Computed values

Q: What does r2SCAN meta-GGA give for Hf2Rh3Zn2 (space group C2/m)?
A: The magnitude of the Zn quadrupole coupling constant is 16.7 MHz and the highest-frequency Zn NQR line is 4.73 MHz.

Task: estimate the r2SCAN meta-GGA result for W2NbTaB4 (space group #25).
Answer: magnitude of the Nb quadrupole coupling constant 7.75 MHz and highest-frequency Nb NQR line 1.19 MHz